DFT results

gas-phase ligand-exchange reaction NiCl2 + SiH2Cl2 → NiHCl + SiHCl3; ωB97X-D3(BJ); relative entropy of the step-2-of-2 transition state with respect to the separated reactants at 298 K and 1 bar, triplet pathway: -153.9 J/(mol K); ZPE contribution to the activation enthalpy ΔH‡ relative to separated reactants, triplet path, step 2 of 2: -0.2 kJ/mol
the gas-phase ligand exchange MoOF4 + BCl3 → MoOClF3 + BCl2F; ωB97X-D3(BJ); relative entropy ΔS of the singlet TS in step 2 of 2 at 298 K and 1 bar (separated reactants as zero): -160.8 J/(mol K); ZPE contribution to ΔH‡ referenced to infinitely separated reactants (singlet channel, step 2 of 2): 2.3 kJ/mol
gas-phase oxygen transfer Ir(hfac)(CO)2 + N2O → IrO(hfac)(CO)2 + N2, hfac: hexafluoroacetylacetonate; ωB97X-D3(BJ); relative entropy ΔS of the singlet TS in step 1 of 2 at 298 K and 1 bar (separated reactants as zero): -126.0 J/(mol K); ZPE contribution to ΔH‡ referenced to infinitely separated reactants (singlet channel, step 1 of 2): -8.6 kJ/mol
the gas-phase oxidative addition Mo(C6H6)(CO)2 + HCl → MoH(C6H6)Cl(CO)2; ωB97X-D3(BJ); entropy of activation at 298 K and 1 bar from the separated reactants, singlet pathway: -134.3 J/(mol K); zero-point contribution to the transition-state enthalpy relative to the separated reactants, singlet path: -1.8 kJ/mol